Computed values

WPd4 (R-3m) / r2SCAN+rVV10 / incompressibility: 221 GPa
HfTaPd6 (P4/mmm) / DFT-r2SCAN / incompressibility: 209 GPa
Ti6AuSn (Pm-3) / DFT-r2SCAN / incompressibility: 129 GPa
V8Tc (R-3) / DFT-r2SCAN / incompressibility: 179 GPa
MnAl2Si (P42nm) / DFT-r2SCAN / incompressibility: 118 GPa
ZnAl2 (P-3m1) / DFT-r2SCAN / incompressibility: 91 GPa
MgAg3Au2 (R32) / DFT-r2SCAN / incompressibility: 109 GPa
Mg5Ta3N8 (R-3m) / DFT-r2SCAN / incompressibility: 212 GPa